First-principles data

- surface reaction H2(ads) → 2 H(ads) on Rh(111) with 2.5 preadsorbed EtCp ligands per nm², simulation cell of 1.57 nm² in the surface plane: harmonic transition-state theory on rev-vdW-DF2 (remark: this method missed its lab check on clean surfaces' barriers; an adsorbed state may be short-lived; it may split as it lands) base-10 logarithm of the forward reaction rate constant in s⁻¹ at 200 °C 11.3, base-10 logarithm of the forward reaction rate constant in s⁻¹ at 300 °C 11.2, base-10 logarithm of the forward reaction rate constant in s⁻¹ at 400 °C 11.1
- breakdown of MoH(CO)3 already adsorbed on molybdenum (110) into MoH(CO)2* and CO*: optB88-vdW//rev-vdW-DF2 (remark: this method puts whole depositions too far uphill) reaction energy relative to isolated adsorbed species, without coadsorbate interactions -0.21 eV
- otherwise H-covered Si(110), reaction C2H2(g) → C2H2* (addition to dangling bonds; one C atom bonds to each site) at two top atoms that surface each other across a trough (bare Ge and bare Ge), 1.25 nm² cell: rev-vdW-DF2//r2SCAN+rVV10 (remark: not checked against measurements) pre-reaction adsorption energy, negative when bound -0.15 eV, reaction energy from separated reactants to product -2.13 eV
- pristine TiN(100), bis(ethylcyclopentadienyl)ruthenium adsorbed on a full inhibitor layer of trichloro(propyl)silane (bound by Si(nPr)Cl3 → SiC3H7Cl2* + Cl*; 1.7 per nm²), 1.78 nm² supercell, gas pressure 10 Pa: transition-state theory on rev-vdW-DF2//r2SCAN+rVV10 (remark: not checked against measurements; with estimated vibrations) lg θeq for molecular adsorption at 250 °C, with no reactions considered -7.5
- a-InGaZnO4, O atom (bonded to 2 Ga and 1 Zn; 3.56 Å from the defect) at interstitial H (charge -1; as H on metal; nearest metals Ga at 1.7 Å, Zn at 1.8 Å, Ga at 2.9 Å, Zn at 2.9 Å and Ga at 3.2 Å): HSE06 on r2SCAN geometries (remark: such values missed their lab check; a learned potential made the glass; usually not the lowest form at this charge) oxygen-17 quadrupolar coupling C_Q 4.50 MHz
- S at the coincidence interface of Ir(111) with N-terminated TiN(111), one solute atom per 1.02 nm², matched at 16:13 surface cells, rotated by 13.9°, TiN strained by 0.8% and 0.8%: RPBE (remark: the same calculation in r2SCAN missed its lab check; an idealized interface, with no sites tried inside the TiN) Rice-Wang change in work of separation per solute atom, solute on the TiN fracture surface (negative if embrittling) 0.31 eV
- pristine AlN(10-10), surface Al atom (bonded to 3 N, and to O of the adsorbate; 0.1 Å below the adsorbate-free surface's top heavy atom) beside intact adsorbed MeOH, adsorbed at an areal density of 1.08/nm²: r2SCAN ΔSCF on r2SCAN+rVV10 geometries (remark: its lab check passed, but had no case like this; at best metastable, as a reacted form is lower) Al 2p3/2 binding energy shift relative to the substrate peak 0.64 eV, Al 2p3/2 CLS in the initial-state approximation, relative to the substrate peak 0.38 eV, final-state (screening) contribution to the Al 2p3/2 binding energy shift from the substrate line 0.26 eV
- gaseous ReOCl, name: chlorooxorhenium: binary-encounter-Bethe (BEB) theory on Hartree-Fock orbitals with an ωB97M-V threshold (remark: not checked against measurements; Hartree-Fock's electronic state may differ from DFT's) maximum total EI cross section 8.91 Å², electron energy E_max at peak ionization cross section 78 eV
- α-cristobalite SiO2(101) slab terminated by 4.9 single Si–OH groups per nm² of surface, etch step (*O)2SiF2 + MeOH(g) → (*O)SiF2(OCH3) + *OH (MeOH breaking the Si-O back bond; once the site has reacted with 1 HF), periodic slab with a lateral area of 1.63 nm²: r2SCAN+rVV10 (remark: charges from the smooth valence density) Σq_Bader (gas-derived atoms, TS) -0.03 e, net charge of the gas-derived atoms from Bader analysis of the adsorbed product state -0.10 e
- the reactant complex of the gas-phase insertion TaI5 + SiCl2 → Ta(SiCl2I)I4, singlet: PBE0-D3(BJ)//ωB97X-D3(BJ) (remark: not checked against measurements) H_rel (298 K, separated reactants as zero) -66.0 kJ mol⁻¹
- a-InGaZnO (In:Ga:Zn = 5:1:6), Zn atom (bonded to 4 O; 3.40 Å from the defect) at an O vacancy holding two H (charge +2; as one H on metal and a hydroxyl; the missing O was bonded to 3 In; nearest metals In at 2.0 Å, In at 2.3 Å, In at 2.6 Å, In at 2.9 Å and In at 3.3 Å): r2SCAN (remark: such values missed their lab check; a learned potential made the glass) C_Q(⁶⁷Zn) 23.5 MHz, asymmetry parameter of the nuclear quadrupole interaction 0.36
- Cu in Fm-3m, tungsten as a solute on the (111) face, (332) vicinal, no reconstruction, step B (close-packed, triangular microfacet), 11.7 Å terraces, 1 W/7.6 Å of step: PBEsol (remark: not checked against measurements) step-edge binding energy Eb (most favourable terrace site to most favourable step site, positive for attraction to the step) 0.54 eV, step energy change Δβ per unit length (W moved from terrace to step) -72 meV/Å, log₁₀ of the step/terrace Boltzmann population ratio per site at 25 °C (lowest-energy site of each, dilute limit) 9.2, log₁₀ of the step/terrace Boltzmann population ratio per site at 200 °C (lowest-energy site of each, dilute limit) 5.8, log₁₀ of the step/terrace Boltzmann population ratio per site at 400 °C (lowest-energy site of each, dilute limit) 4.1
- fluorinated monoclinic ZrO2(-111), with 18.0 F per nm², surface Zr atom (bonded to 3 O and 4 F; 2.3 Å below the surface's top heavy atom; one of 3 alike): r2SCAN on r2SCAN+rVV10 geometries (remark: the surface is metastable, as it has a lower form) Zr Bader charge (ground state) 2.72 e, Zr Bader charge (core-hole state, incl. hole charge) 2.81 e
- Cu adatom on suspended single-layer 1H-MoS2 with a single Re_Mo substitution: rev-vdW-DF2 on r2SCAN+rVV10 geometries (remark: not checked against measurements; assumes that the spin changes freely) trans-sheet penetration energy barrier measured from the as-landed position 3.34 eV
- the fcc Cu(111) / Zr-terminated P6/mmm Zr4Al3(10-10) junction, listed from the bottom up, matched at 15:3 surface cells, strained by up to 2.5%, each crystal's close-packed rows turned from the last one's by 16°: PBEsol (remark: the same calculation in r2SCAN missed its lab check; an idealized interface) work of adhesion between the lower Cu and the upper Zr4Al3 3.02 J m-2
- non-crystalline HfO2 with 6.7 surface OH groups per square nanometer, MoF6 adsorbed, lateral cell area: 1.19 nm²: transition-state theory on r2SCAN+rVV10 (remark: not checked against measurements; includes a rearrangement of the surface; one patch of a glass that a learned potential made) Arrhenius activation energy of molecular desorption at 250 °C 2.49 eV, log10 of the desorption prefactor of the molecularly adsorbed species in s⁻¹ at 250 °C 17.5, 150 °C rate constant for desorption as the intact molecule, as log10(k/s⁻¹) -12.2, 250 °C rate constant for desorption as the intact molecule, as log10(k/s⁻¹) -6.5, 350 °C rate constant for desorption as the intact molecule, as log10(k/s⁻¹) -2.7, 450 °C rate constant for desorption as the intact molecule, as log10(k/s⁻¹) 0.1
- elementary step *Ru(CH3C(O)CHC(CH2)O)(acac) → *Ru(acac) + *CH3C(O)CHC(CH2)O over Ru(10-11), acac: acetylacetonate: harmonic transition-state theory on rev-vdW-DF2 (remark: this method missed its lab check on barriers; close to its periodic image, so may depend on the cell's size) log10 of the backward rate constant in site⁻¹ s⁻¹ at 300 °C and unit coverages -2.7
- CN on Se's site in free-standing monolayer 2H-MoSe2: r2SCAN+rVV10+SOC (remark: such values missed their lab check) ε(+1/0) − Ev 0.61 eV, Ec − ε(+1/0) 0.85 eV, ε(+1/0) vs. vacuum -4.87 eV, ε(0/-1) − Ev 1.37 eV, Ec − ε(0/-1) 0.09 eV, ε(0/-1) vs. vacuum -4.11 eV
- the Σ11 (113)[1-10] symmetric tilt grain boundary in bcc Ta: RPBE (remark: the same calculation in r2SCAN missed its lab check) γGB 1.264 J m-2
- HCl adsorbed on hydroxylated β-Ga2O3(010), with 5.8 terminal OH and 5.8 bridging OH per nm², coverage 0.73 per nm², reacted: split into Cl (on Ga) and H (on O), 1 Cl-H bond opened: RPBE-D3//r2SCAN+rVV10 (remark: not checked against measurements; other products may be lower) reactive chemisorption energy, gas-phase reference (negative = exothermic) -1.26 eV
- a-InGaZnO (In:Ga:Zn = 1:4:1), Ga atom (neighbours O at 1.85, 1.91, 1.92 and 2.03 Å; H at 1.87 Å; nearest metal Ga at 2.86 Å; 1.87 Å from the defect) at an O vacancy holding two H (charge +1; as H2; the missing O was bonded to 1 In and 2 Ga; nearest metals Ga at 2.1 Å, In at 2.5 Å, Ga at 2.6 Å, Ga at 2.9 Å and Ga at 3.4 Å): HSE06 on r2SCAN geometries (remark: not checked against measurements; a learned potential made the glass; this method's Ga and In couplings were 30 to 70% too small in two measured radicals; the isotropic part lacks core polarization; this form is never the stable one in HSE06) A_iso(⁶⁹Ga) 573 MHz, gallium-69 principal hyperfine value of least magnitude 531 MHz, principal value of A(⁶⁹Ga) with the second-largest magnitude 535 MHz, gallium-69 principal hyperfine parameter A of largest magnitude 654 MHz
- PtO adsorbed on Pt(111): RPBE//rev-vdW-DF2 (remark: the same calculation in rev-vdW-DF2 missed its lab check on binding energies) ΔG of adsorption at 200 °C and a pressure of 10 Pa, harmonic adsorbate model -1.95 eV, ΔG of adsorption at 300 °C and a pressure of 10 Pa, harmonic adsorbate model -1.69 eV, ΔG of adsorption at 400 °C and a pressure of 10 Pa, harmonic adsorbate model -1.44 eV
- tetragonal ZrO2:Ce (P42/nmc, Ce at 6.25% of cations), in-plane lattice fixed to the polar phase's (001) plane at -2% biaxial strain, most stable orientation of this phase, one Zr30Ce2O64 special quasirandom structure: r2SCAN+rVV10 (remark: not checked against measurements) minimum pseudocubic lattice parameter 4.986 Å, intermediate pseudocubic lattice parameter 5.145 Å, longest pseudocubic lattice parameter 5.183 Å
- interstitial N2 molecule in 2:3:1 amorphous In-Ga-Zn oxide (ratio In:Ga:Zn), next to a void, where at charge 0 it settles as molecular N2, both N atoms lacking metal bonds, Fermi level at the bottom of the conduction band, N2 gas as the reference state: HSE06 (remark: a learned potential made the glass; not checked against measurements; without dispersion; one site in one model) formation energy of the defect in the 0 charge state 1.33 eV
- Pd2Zn in Pnma: rev-vdW-DF2 (remark: not checked against measurements; counts from a falsely ferromagnetic state of an element) formation enthalpy at 298 K including harmonic vibrational contributions -0.457 eV per atom
- beta-LiPb: RPBE (remark: not checked against measurements; the lattice has imaginary phonons at 295 K in one or more functionals) squared free-carrier (Drude) plasma energy 76.6 eV²
- CoSi2 (112) surface, unreconstructed fluorite lattice, miscut from (111), terraces capped by a whole Si-Co-Si triple layer, second most favourable edge in PBEsol with chemical potentials halfway between their limits, 5-coordinate Si as the most undercoordinated atom, bulk stoichiometry preserved: LDA on rescaled PBEsol geometries (remark: not checked against measurements) work function φ 5.07 eV
- gas-phase reaction OCHNCO → HCO + NCO: ωB97M(2)//PBE0-D3(BJ) (remark: not checked against measurements) reaction enthalpy at 298 K 393.5 kJ mol⁻¹
- fluorinated bixbyite Y2O3(111) at a coverage of 9.3 F atoms nm⁻², surface Y atom (bonded to 4 O and 2 F; 0.9 Å below the surface's top heavy atom): r2SCAN ΔSCF on r2SCAN+rVV10 geometries (remark: its lab check passed, but had no case like this; one of several forms of this termination; less sure for a transition metal in a compound) Y 3d5/2 binding energy shift relative to the substrate peak 1.22 eV, Y 3d5/2 CLS in the initial-state approximation, relative to the substrate peak 0.98 eV, final-state (screening) contribution to the Y 3d5/2 binding energy shift from the substrate line 0.24 eV
- gas-phase reaction Cu(mmp) → Cu + mmp, mmp: 1-methoxy-2-methyl-2-propoxo: a collision-limit estimate on ωB97M(2)//PBE0-D3(BJ) (remark: not checked against measurements) log₁₀ of the upper-bound high-pressure-limit rate coefficient in s⁻¹ at 200 °C -15.5, log₁₀ of the upper-bound high-pressure-limit rate coefficient in s⁻¹ at 300 °C -9.9, log₁₀ of the upper-bound high-pressure-limit rate coefficient in s⁻¹ at 400 °C -5.9
- isolated B⁰–Hf⁰ atom pair, energies in the center-of-mass system, classical scattering by the repulsive branch of the lowest state identified: scalar-relativistic r2SCAN (remark: not checked against measurements) momentum-transport cross section for collisions at 100 eV 2.47 Å², momentum-transport cross section for collisions at 300 eV 1.45 Å², momentum-transport cross section for collisions at 1000 eV 0.697 Å², momentum-transport cross section for collisions at 3000 eV 0.318 Å²
- InP (F-43m) with Se on 6.25% of the P sites (1.2×10²¹ cm⁻³), periodic array of neutral dopants, at the undoped r2SCAN+rVV10 lattice, no spin-orbit coupling: HSE06 on r2SCAN geometries (remark: not checked against measurements; the sampled k-points may miss some valleys) EF − EC 1.100 eV